Task: estimate the DD-RSH-CAM result for a Rb-on-Pt antisite defect in Rb2PtCl6 (rubidium platinum chloride) [Fm-3m].
Answer: (3+/2+) level relative to the valence band maximum 0.21 eV, (3+/2+) level's depth below the conduction band minimum 4.67 eV, (2+/1+) level relative to the valence band maximum 1.49 eV and (2+/1+) level's depth below the conduction band minimum 3.39 eV

Task: estimate the DD-RSH-CAM result for Te incorporated on the Sb sublattice in BaSb2B2O7 [R32].
Answer: (1+/0) level relative to the valence band maximum 3.81 eV, (1+/0) level's depth below the conduction band minimum 0.72 eV, (0/1−) level relative to the valence band maximum 3.97 eV and (0/1−) level's depth below the conduction band minimum 0.56 eV

Q: What does r²SCAN with HSE06 band edges give for Ba incorporated on the Cs sublattice in CsNO2 [P3121] (remark: further charges may be stable)?
A: The (1+/0) level relative to the valence band maximum is 2.18 eV and the (1+/0) level's depth below the conduction band minimum is 2.11 eV.

Task: estimate the HSE06 result for Li incorporated on the Mg sublattice in Mg4ZrN4 (magnesium zirconium nitride) [P-1] (Wyck. 2i, x/a = 0.24, y/b = 1.0, z/c = 0.08) (remark: further charges may be stable).
Answer: (0/1−) level relative to the valence band maximum 0.61 eV and (0/1−) level's depth below the conduction band minimum 1.80 eV

Q: What does DD-RSH-CAM give for Al incorporated on the Ti sublattice in anatase TiO2 [I41/amd]?
A: The (3+/2+) level relative to the valence band maximum is 1.29 eV and the (3+/2+) level's depth below the conduction band minimum is 3.37 eV.

Q: What does r²SCAN with HSE06 band edges give for Pb incorporated on the Bi sublattice in AgBi2InS5 (silver bismuth indium sulfide) [Cmc21] (position 4a, x/a = 0, y/b = 0.35, z/c = 0.28) (remark: further charges may be stable)?
A: The (1+/1−) level relative to the valence band maximum is 0.02 eV and the (1+/1−) level's depth below the conduction band minimum is 1.84 eV.

Task: estimate the DD-RSH-CAM result for interstitial H in YSnF7 [P21/c].
Answer: (1+/1−) level relative to the valence band maximum 8.86 eV and (1+/1−) level's depth below the conduction band minimum 3.14 eV

Task: estimate the HSE06 result for Sc on Hf's site next to Y on Hf's site in monoclinic HfO2 [P21/c].
Answer: (0/2−) level relative to the valence band maximum 1.16 eV and (0/2−) level's depth below the conduction band minimum 4.52 eV